[r2SCAN] HfZr3O8 in P-1: static k value = 19.4
[r2SCAN] monoclinic BaSnO₂ in P2₁/c: static k value = 16.7
[r2SCAN] monoclinic ZnSn₂F₆ in P2₁/c: static k value = 7.6
[r2SCAN+U and HSE06] Co(VO)2(PO4)2 in P21/c: static k value = 9.1